Computed values

crystal & space group & method & elastic stiffness coefficient c$_{44}$ [GPa] & Poisson's ratio from the Hill-averaged bulk and shear moduli & empirical-model Hv [GPa] & longitudinal sound velocity v$_{l}$ (polycrystalline) [km s⁻¹] & polycrystalline shear wave velocity [km s⁻¹] & Debye temperature from elastic wave velocities [K] \\
\hline
Al2AsSb & P-4m2 & PET-OMAD-S+D3(BJ) (machine-learned potential) & 43.15 & 0.278 & 4.915 & 5.052 & 2.802 & 317.4 \\